First-principles data

formula  space group  case  theory  remark  result
orthorhombic MnPt₃Cu  Cmcm  (001) surface plane, film 7.7 angstroms in thickness  HSE12s  not the ground state  density of states N(E) averaged over approximately EF ± 0.2 eV 0.327 states/eV per atom; spin polarization near the Fermi level -0.19 %; largest single-site spin moment (m_max) 4.631 μ_B
Fe2Pt2Pd5  C2/m  -  EAM (force field)  -  G_VRH 63.57 GPa; VRH-averaged elastic modulus E 174.2 GPa; VRH Poisson's ratio 0.370; longitudinal sound velocity vl (polycrystalline) 4.741 km s⁻¹; transverse sound velocity vt of the polycrystalline aggregate 2.152 km s⁻¹; elastic Debye temperature θD 300.5 K
tetragonal Ni₂InO₄  I4₁/amd  S_O, on 1 of 16 sublattice sites  DFT-HSE06  doubtful: it includes the strain energy of another functional's geometry  substitution energy E_sub 1.5 eV
tetragonal Rh₃Si  I4/mcm  (101) surface plane, film 4.3 angstroms in thickness  MACE-MPA-0 (machine-learned potential)  -  surface energy σ 1.9 J/m²
monoclinic SnGe₁₁  Pm  Al_Ge (site 1 of 11), on 1 of 44 sublattice sites  DFT-r2SCAN  -  lattice constant a 7.052 Å; cell parameter along the b axis 4.061 Å; cell parameter along the c axis 9.985 Å; average distance from the dopant site to its 4 nearest neighbors 2.478 Å; lattice volume change on a per-atom basis 0.016 %
tetragonal AgAlSiS₄  I4̄  Ni_Al, on 1 of 5 sublattice sites  DFT-PBEsol  -  substitution energy E_sub 3.1 eV
hexagonal LaAg₃Zn₂  P6/mmm  -  DFT-PBEsol  -  density of states N(E) averaged over approximately EF ± 0.4 eV 0.570 states/eV per atom
cubic MgZrPtPd  F4̄3m  -  HISS  -  density of states N(E) averaged over approximately EF ± 0.4 eV 0.465 states/eV per atom
triclinic Pd₃Bi₂MnO₈  P1̄  Cd_Bi, on 1 of 4 sublattice sites  DFT-HSE06  doubtful: it includes the strain energy of another functional's geometry  substitution energy E_sub 0.7 eV
tetragonal PbCd₂HgSe₄  I4̄2m  -  DFT-PBEsol  -  electron band mass 1.17 m_e
TiMo₃  -  (010)-cut slab, ~9 Å thick ({110} of the parent cubic lattice)  DFT-PBEsol  -  calculated Eg 0.0 eV
trigonal AuAgCuIn  P3m1  -  SevenNet-0 (machine-learned potential)  -  G_VRH 12.96 GPa; VRH-averaged elastic modulus E 36.96 GPa; elastic stiffness coefficient c11 92.94 GPa; elastic stiffness coefficient c12 77.82 GPa; elastic stiffness coefficient c13 71.77 GPa; elastic stiffness coefficient c33 125.0 GPa
HfNbS2Te2  P2/m  sheet, 1 layer  r²SCAN+D3(BJ)  -  work function φ 4.8 eV
Sc5Pd2As  Fmmm  neutral As vacancy, 32-atom cell, from the pure elements  DFT-r2SCAN  -  defect formation energy 4.3 eV
orthorhombic silicon disulfide  -  Sb_Si, on 1 of 12 sublattice sites  GAM  -  total magnetic moment per cell 0.999 μ_B; largest single-site spin moment (m_max) 0.213 μ_B
orthorhombic SrAu₂SnSe₄  I222  -  MVS  -  reciprocal of the direction-averaged inverse hole effective mass 0.373 m_e
trigonal BaRhO₆I  P312  -  DD-RSH-CAM  -  calculated width of the largest electronic gap close to EF 4.830 eV; calculated E_LUMO − E_HOMO 4.830 eV
orthorhombic FePtCu  Imm2  -  DFT-HSE06  -  density of states N(E) averaged over approximately EF ± 0.2 eV 0.345 states/eV per atom; spin polarization near the Fermi level -38.50 %; largest single-site spin moment (m_max) 3.526 μ_B
trigonal MgCd₂Se₃  P3̄m1  (101̄0) surface plane, film 6.8 angstroms in thickness  DFT-r2SCAN  -  E_vac − E_CBM 3.7 eV
rhombohedral hafnium diselenide  R3̄m  2D form, 4-layer  SCAN  -  E_vac − E_CBM 5.1 eV
hexagonal Zr₄AlN₃  P6₃/mmc  O_N (site 1 of 2), on 1 of 18 sublattice sites  MACE-MPA-0 (machine-learned potential)  -  substitution energy E_sub -1.7 eV
cubic Lu₂Ru₂O₇  Fd3̄m  Mo_Ru, on 1 of 8 sublattice sites  DFT-HSE06  -  density of states N(E) averaged over approximately EF ± 0.4 eV 0.113 states/eV per atom; spin polarization near the Fermi level -95.66 %; total magnetic moment per cell 14 μ_B; largest single-site spin moment (m_max) 1.365 μ_B
SrMg9Y2  C2/m  Pb substituting for Mg (site 2 of 3), 1 in 27  DFT-r2SCAN  -  density of states N(E) averaged over approximately EF ± 0.4 eV 0.706 states/eV per atom
hexagonal Hf₃Ti₂Sb₃  P6₃/mcm  neutral Sb_Ti, pure-element reservoirs, 32-atom supercell  OFR2  doubtful: it includes the strain energy of another functional's geometry  defect formation energy 3.2 eV